Calculated properties

2H-MoSe2 (P63/mmc) with Te on 2.08% of the Se sites (6.7×10²⁰ cm⁻³), bulk layered crystal, periodic array of neutral dopants, at the undoped r2SCAN+rVV10 lattice, no spin-orbit coupling
functional: LAK on r2SCAN+rVV10 geometries
remark: not checked against measurements
energy of the conduction valley at 0.25 of the way from K to H relative to the band edge (undoped host): 0.172 eV
change on doping in the energy of the conduction valley at 0.25 of the way from K to H relative to the band edge: 0.028 eV
depth of the valence valley at K below the valence band edge (undoped host): 0.315 eV
change on doping in the depth of the valence valley at K below the valence band edge: -0.010 eV